DFT results

Formula & Case & Functional & Remark & Result \\
\hline
a-SiO$_{2}$ & reaction Si-O + H2S → Si-SH + H-O of one molecule with one Si-O bond, mean from a sample of 3 typical bonds & r2SCAN on r2SCAN+rVV10 geometries & barely checked against measurements; a learned potential made the glass; probably about 0.2 eV too low, to judge by coupled cluster on molecules & transition-state energy relative to the gas-phase molecule and pristine glass 2.34 eV; energy barrier relative to the most stable pre-reaction complex at the bond 2.09 eV \\
bare W(110) & reaction AlMe3 → C3H8Al* + H* (by C-H scission; AlMe3 = trimethylaluminium) at a full inhibitor layer of (dimethylamino)trimethylsilane (bound by SiMe3(NMe2) → SiC5H14N* + ½ H2; 2.0 per nm²), 1.48 nm² cell & optB88-vdW//r2SCAN+rVV10 & not checked against measurements; other bonds change too; the top may be a constrained point on the way into the layer & saddle-point energy relative to the isolated reactants -0.34 eV; change in transition-state energy due to the inhibitor (inhibited − uninhibited, most favorable site on each) 0.87 eV \\
clean Ru(0001) & reaction TaCl5 → TaCl4* + Cl* at a full inhibitor layer of aniline (bound by aniline → C6H6N* + ½ H2; 1.9 per nm²), less one molecule per cell,, in-plane cell area 1.57 nm² & optB88-vdW//r2SCAN+rVV10 & not checked against measurements & saddle-point energy relative to the isolated reactants -3.19 eV; E$_{a}$ from the adsorbed state 0.33 eV; change in transition-state energy due to the inhibitor (inhibited − uninhibited, most favorable site on each) 0.03 eV; reaction energy to the adsorbed products, relative to the separated reactants -4.01 eV \\
amorphous Si3N4 with 4.3 NH2 and 4.3 NH per nm² & reaction [C6H4N3]* + HfCl4 → Cl* + [C6H4N3]HfCl3 at a full inhibitor layer of benzotriazole (bound by benzotriazole + NH2* → C6H4N3* + NH3; 3.4 per nm²), 1.16 nm² cell & rev-vdW-DF2//r2SCAN+rVV10 & not checked against measurements; its edge-sharing tetrahedra may be unusually reactive; one patch of a glass that a learned potential made; the slab has a lower form & saddle-point energy relative to the isolated reactants 1.38 eV; E$_{a}$ from the adsorbed state 1.89 eV; reaction energy to the adsorbed products, relative to the separated reactants -0.02 eV; E(separated products) − E(separated reactants) 0.26 eV \\